First-principles data

Calculations on KCeTe2 [R-3m] with r²SCAN+rVV10 yield a mean K Bader volume of 22.5 Å³, a mean Ce Bader volume of 23.1 Å³ and a mean Te Bader volume of 52.6 Å³. With r2SCAN, we obtain for YZrGe4 [Amm2] a mean Y Bader volume of 15.4 Å³, a mean Zr Bader volume of 14.8 Å³ and a mean Ge Bader volume of 22.1 Å³. Calculations on Ba2MgAu3Al4 [P-4m2] with r2SCAN yield a mean Ba Bader volume of 26.0 Å³, a mean Mg Bader volume of 8.4 Å³, a mean Au Bader volume of 35.9 Å³ and a mean Al Bader volume of 16.5 Å³. Calculations on trigonal PuScCaO₆ [P3̄1c] with r²SCAN+U yield a mean Ca Bader volume of 12.5 Å³, a mean Sc Bader volume of 8.6 Å³, a mean Pu Bader volume of 13.0 Å³ and a mean O Bader volume of 15.3 Å³. Calculations on monoclinic FrRbO₄ [C2/m] with r2SCAN yield a mean Fr Bader volume of 39.5 Å³, a mean Rb Bader volume of 26.3 Å³ and a mean O Bader volume of 17.1 Å³. With r²SCAN+rVV10, we obtain for Ba3Ca2Sb3 [P63/mcm] a mean Ba Bader volume of 32.3 Å³, a mean Ca Bader volume of 17.1 Å³ and a mean Sb Bader volume of 53.0 Å³. With r2SCAN, we obtain for monoclinic Ta₂Ti₃C₄ [C2/m] a mean Ti Bader volume of 8.4 Å³, a mean Ta Bader volume of 14.8 Å³ and a mean C Bader volume of 12.3 Å³. Calculations on monoclinic MnCoNiSe₃ [P2₁/m] with r²SCAN+rVV10 yield a mean Ni Bader volume of 11.7 Å³, a mean Co Bader volume of 12.0 Å³, a mean Mn Bader volume of 11.0 Å³ and a mean Se Bader volume of 26.5 Å³. With r²SCAN+rVV10, we obtain for RhIrTe4 [P2/m] a mean Rh Bader volume of 17.9 Å³, a mean Ir Bader volume of 20.1 Å³ and a mean Te Bader volume of 26.8 Å³. Calculations on ScAlN2 [Pmc21] with r2SCAN yield a mean Sc Bader volume of 9.5 Å³, a mean Al Bader volume of 4.0 Å³ and a mean N Bader volume of 17.5 Å³. Calculations on tetragonal Co₈Si [I4/mmm] with r2SCAN yield a mean Co Bader volume of 10.7 Å³ and a mean Si Bader volume of 12.2 Å³. Calculations on SrPtV2O8 [P-3m1] with r2SCAN yield a mean Sr Bader volume of 17.5 Å³, a mean Pt Bader volume of 12.4 Å³, a mean V Bader volume of 7.8 Å³ and a mean O Bader volume of 16.0 Å³. Calculations on Y2HgO4 [C2/m] with r2SCAN yield a mean Y Bader volume of 12.5 Å³, a mean Hg Bader volume of 22.2 Å³ and a mean O Bader volume of 14.2 Å³. Calculations on triclinic MgCo₅P₈O₂₈ [P1] with r²SCAN+U yield a mean Mg Bader volume of 5.1 Å³, a mean Co Bader volume of 8.6 Å³, a mean P Bader volume of 2.8 Å³ and a mean O Bader volume of 14.9 Å³. Calculations on YAg2F6 [C2/m] with r2SCAN yield a mean Ag Bader volume of 19.6 Å³, a mean Y Bader volume of 12.2 Å³ and a mean F Bader volume of 14.6 Å³. Calculations on orthorhombic ZnNi₂Tb₂ [Immm] with r2SCAN yield a mean Tb Bader volume of 17.9 Å³, a mean Ni Bader volume of 18.4 Å³ and a mean Zn Bader volume of 18.3 Å³. Calculations on orthorhombic MoSc [Imma] with r2SCAN yield a mean Sc Bader volume of 12.2 Å³ and a mean Mo Bader volume of 26.2 Å³. With r2SCAN, we obtain for tetragonal In₄Pt₃PdSr₂ [P4̄m2] a mean Sr Bader volume of 19.7 Å³, a mean Pd Bader volume of 23.4 Å³, a mean Pt Bader volume of 29.5 Å³ and a mean In Bader volume of 20.7 Å³. With r²SCAN+rVV10, we obtain for triclinic C₆H₁₀N₂O₂ [P1̄] a mean C Bader volume of 7.3 Å³, a mean H Bader volume of 5.4 Å³, a mean O Bader volume of 16.9 Å³ and a mean N Bader volume of 13.6 Å³. Calculations on monoclinic TlBr₄ [C2/m] with r²SCAN+rVV10 yield a mean Tl Bader volume of 19.4 Å³ and a mean Br Bader volume of 36.8 Å³. With r²SCAN+rVV10, we obtain for monoclinic BiK₂CsCl₆ [C2/c] a mean Cs Bader volume of 37.6 Å³, a mean K Bader volume of 21.6 Å³, a mean Bi Bader volume of 19.9 Å³ and a mean Cl Bader volume of 34.0 Å³. Calculations on tetragonal WGaCoO₆ [P4₂nm] with r²SCAN+U yield a mean Co Bader volume of 7.2 Å³, a mean Ga Bader volume of 6.8 Å³, a mean W Bader volume of 8.4 Å³ and a mean O Bader volume of 11.2 Å³. Calculations on rhombohedral PdBa₂Si [R3m] with r²SCAN+rVV10 yield a mean Ba Bader volume of 48.1 Å³, a mean Pd Bader volume of 26.3 Å³ and a mean Si Bader volume of 26.4 Å³. Calculations on monoclinic Cu₅Mg [C2/m] with r2SCAN yield a mean Mg Bader volume of 5.2 Å³ and a mean Cu Bader volume of 13.9 Å³. Calculations on rhombohedral CdCs₄Cl₆ [R3̄c] with r²SCAN+rVV10 yield a mean Cs Bader volume of 37.7 Å³, a mean Cd Bader volume of 16.0 Å³ and a mean Cl Bader volume of 33.7 Å³. With r²SCAN+rVV10, we obtain for monoclinic Sn₂In₂Se₅ [C2/m] a mean In Bader volume of 20.0 Å³, a mean Sn Bader volume of 25.6 Å³ and a mean Se Bader volume of 33.5 Å³. Calculations on cubic Sn₃PbTe₄ [Pm3̄m] with r²SCAN+rVV10 yield a mean Pb Bader volume of 26.6 Å³, a mean Sn Bader volume of 26.3 Å³ and a mean Te Bader volume of 38.4 Å³. With r2SCAN, we obtain for TlMo3Se3 [P63/m] a mean Tl Bader volume of 30.2 Å³, a mean Mo Bader volume of 14.6 Å³ and a mean Se Bader volume of 29.6 Å³. With r²SCAN+rVV10, we obtain for CaLaAuSe3 [P21/m] a mean Ca Bader volume of 14.3 Å³, a mean La Bader volume of 21.2 Å³, a mean Au Bader volume of 22.6 Å³ and a mean Se Bader volume of 33.0 Å³. Calculations on monoclinic Np₂H₂BrCl₃ [Pm] with r²SCAN+rVV10 yield a mean Np Bader volume of 19.5 Å³, a mean H Bader volume of 7.1 Å³, a mean Br Bader volume of 33.4 Å³ and a mean Cl Bader volume of 29.2 Å³. Calculations on RbIn2NpI6 [R3] with r²SCAN+U yield a mean Rb Bader volume of 30.8 Å³, a mean In Bader volume of 34.2 Å³, a mean Np Bader volume of 24.1 Å³ and a mean I Bader volume of 55.9 Å³. With r²SCAN+rVV10, we obtain for monoclinic GeSiS₃ [P2₁/c] a mean Ge Bader volume of 21.6 Å³, a mean Si Bader volume of 5.7 Å³ and a mean S Bader volume of 29.4 Å³.